DFT results

formula; space group; theory; heat of formation [eV atom⁻¹]
Sr₃La; P-6m2; r2SCAN meta-GGA; 0.0